HISS gives V_O+N near the a-Al₂O₃/ZnO(112̄0) interface (0.5 Å into the ZnO from interface 1) (remark: one site in one model; a metastable level in HSE06; the defect moves or rebonds away from this site; an unsure charge correction; its depth differs with its charge; the same calculation in HSE06 missed its lab check) an energy of the +5/+4 transition level relative to the valence-band edge of ZnO of 1.37 eV.